cubic AlLaO3 (Pm-3m), 6 GPa | GW (G0W0@PBE) | computed band gap 4.88 eV; vs measured: AlLaO3 (perovskite) at ambient pressure: band gap 5.6 eV (d-state bandgap)